First-principles data

## cubic perovskite BaMoO3 in Pm-3m
DFT (LDA) results
electronic DOS in a window of about ±0.4 eV centered on the Fermi energy: 0.373 states/eV per atom

## VPt₄ in C2/m, W incorporated on the vanadium sublattice, sublattice concentration 1/6
SG4 results
electronic DOS in a window of about ±0.4 eV centered on the Fermi energy: 1.103 states/eV per atom

## Hf₂In₅ in P4/mbm
DFT-HSE06 results
electronic DOS in a window of about ±0.4 eV centered on the Fermi energy: 0.426 states/eV per atom

## Rh₃CoNi₁₂ in P4/mmm
AM05 results
electronic DOS in a window of about ±0.4 eV centered on the Fermi energy: 1.591 states/eV per atom
spin polarisation of the electronic states near the Fermi level: -44.78 %
highest spin moment of any atom: 1.787 μ_B

## Y₂Co₅Ni₅ in Pmmm, Pd incorporated on the Co sublattice (next to 3 Co and 5 Ni), sublattice concentration 1/10
DFT-r2SCAN results
electronic DOS in a window of about ±0.4 eV centered on the Fermi energy: 0.818 states/eV per atom
spin polarisation of the electronic states near the Fermi level: -61.93 %
total spin magnetic moment of the cell: 19.24 μ_B
highest spin moment of any atom: 1.947 μ_B

## Hf₃MoC₂Si₂ in P3m1, neutral missing C atom (next to 6 Hf), supercell of 32 atoms
r2SCAN+D3(BJ)+SOC results
electronic DOS in a window of about ±0.4 eV centered on the Fermi energy: 0.351 states/eV per atom

## Mg₃Sc₄Cu in P4/mmm, Cd incorporated on the Mg sublattice (13-fold site), sublattice concentration 1/12
HSE12 results
electronic DOS in a window of about ±0.4 eV centered on the Fermi energy: 0.511 states/eV per atom

## Sr₃PtAl₃Sn₂ in P-62m
DFT-r2SCAN results
electronic DOS in a window of about ±0.4 eV centered on the Fermi energy: 0.426 states/eV per atom

## Ti5Al2C2N in R-3m
DFT-r2SCAN results
electronic DOS in a window of about ±0.4 eV centered on the Fermi energy: 0.373 states/eV per atom

## Mg2LaSi2 in P4/mmm, Zn substituting for Si, 1 in 16
DFT-HSE06 results
electronic DOS in a window of about ±0.4 eV centered on the Fermi energy: 0.274 states/eV per atom

## Ba₂Ir₄CuSb₃ in P-4m2
LDA (VWN) results
electronic DOS in a window of about ±0.4 eV centered on the Fermi energy: 0.626 states/eV per atom

## NbMoCoAl₉ in P312
mBEEF results
electronic DOS in a window of about ±0.4 eV centered on the Fermi energy: 0.565 states/eV per atom